Calculated properties

With DFT (r2SCAN), we obtain for interstitial H in a-InGaZnO4 at a reduced density of 5.24 g/cm³ (two H–Zn bonds (1.59 Å, 1.71 Å), first O neighbour of H at 2.67 Å, defect in the -1 charge state) (remark: a learned potential made the glass; this method's wavenumbers just missed their lab check) a highest harmonic wavenumber of H of 1778 cm-1 and a Bader charge of H of -0.41 e.
Calculations on substitutional hydrogen on an oxygen site, H_O, in amorphous indium gallium zinc oxide (In:Ga:Zn = 2:3:1) (defect charge +1, H bridging Ga and In at 1.65 and 2.07 Å respectively, H to nearest O 2.63 Å) with DFT (r2SCAN) (remark: a learned potential made the glass; this method's wavenumbers just missed their lab check) yield a highest harmonic wavenumber of H of 1642 cm-1 and a Bader charge of H of -0.48 e.
With DFT (r2SCAN), we obtain for interstitial H in amorphous Ga-Zn oxide (Ga:Zn = 5:1) (charge -1, with H bonded to Ga at 1.64 Å, Ga at 1.71 Å, and 2.25 Å from the nearest O) (remark: a learned potential made the glass; this method's wavenumbers just missed their lab check) a highest harmonic wavenumber of H of 1924 cm-1 and a Bader charge of H of -0.48 e.
With DFT (r2SCAN), we obtain for interstitial H in amorphous In-Zn oxide (In:Zn = 1:1) (charge -1, with H bonded to Zn at 1.64 Å, Zn at 1.65 Å, and 2.45 Å from the nearest O) (remark: a learned potential made the glass; this method's wavenumbers just missed their lab check) a highest harmonic wavenumber of H of 1591 cm-1 and a Bader charge of H of -0.39 e.
With DFT (r2SCAN), we obtain for interstitial H in non-crystalline In-Zn oxide of metal ratio In:Zn = 1:2 (defect charge -1, H bridging Zn and In at 1.65 and 1.95 Å respectively, H to nearest O 2.64 Å) (remark: a learned potential made the glass; this method's wavenumbers just missed their lab check) a highest harmonic wavenumber of H of 1578 cm-1 and a Bader charge of H of -0.45 e.
With DFT (r2SCAN), we obtain for H interstitial in 4:1:1 (In:Ga:Zn) amorphous In-Ga-Zn oxide (q = -1, d(H–Zn) = 1.74 Å, d(H–In) = 2.32, 2.37 Å, nearest H···O = 2.50 Å) (remark: a learned potential made the glass; this method's wavenumbers just missed their lab check) a highest harmonic wavenumber of H of 1223 cm-1 and a Bader charge of H of -0.51 e.
Calculations on interstitial H in non-crystalline In-Zn oxide of metal ratio In:Zn = 1:3 (-1 charge state, H coordinated to two Zn (1.64, 1.92 Å) and one In (2.29 Å), nearest O 2.66 Å from H) with DFT (r2SCAN) (remark: a learned potential made the glass; this method's wavenumbers just missed their lab check) yield a highest harmonic wavenumber of H of 1460 cm-1 and a Bader charge of H of -0.46 e.
With DFT (r2SCAN), we obtain for an O vacancy holding one H in amorphous In-Ga-Zn oxide (In:Ga:Zn = 1:4:1) (charge +1, with H bonded to Ga at 1.58 Å, In at 2.41 Å, and 2.76 Å from the nearest O) (remark: a learned potential made the glass; this method's wavenumbers just missed their lab check) a highest harmonic wavenumber of H of 1800 cm-1 and a Bader charge of H of -0.42 e.
Calculations on interstitial H in non-crystalline Ga-Zn oxide of metal ratio Ga:Zn = 1:1 (two H–Zn bonds (1.68 Å, 1.74 Å), first O neighbour of H at 2.74 Å, defect in the -1 charge state) with DFT (r2SCAN) (remark: a learned potential made the glass; this method's wavenumbers just missed their lab check) yield a highest harmonic wavenumber of H of 1462 cm-1 and a Bader charge of H of -0.45 e.
Calculations on one H sitting in an O vacancy of amorphous In-Ga oxide having In:Ga = 1:5 (q = +1, H–Ga = 1.62 Å, nearest O at 2.63 Å from H) with DFT (r2SCAN) (remark: a learned potential made the glass; this method's wavenumbers just missed their lab check) yield a highest harmonic wavenumber of H of 1665 cm-1 and a Bader charge of H of -0.47 e.
Calculations on interstitial H in non-crystalline In-Ga oxide of metal ratio In:Ga = 3:1 (two H–In bonds (1.80 Å, 1.92 Å), first O neighbour of H at 2.48 Å, defect in the -1 charge state) with DFT (r2SCAN) (remark: a learned potential made the glass; this method's wavenumbers just missed their lab check) yield a highest harmonic wavenumber of H of 1689 cm-1 and a Bader charge of H of -0.43 e.
With DFT (r2SCAN), we obtain for H_i in amorphous In2O3 (two H–In bonds (1.90 Å, 2.02 Å), first O neighbour of H at 2.52 Å, defect in the -1 charge state) (remark: a learned potential made the glass; this method's wavenumbers just missed their lab check) a highest harmonic wavenumber of H of 1278 cm-1 and a Bader charge of H of -0.47 e.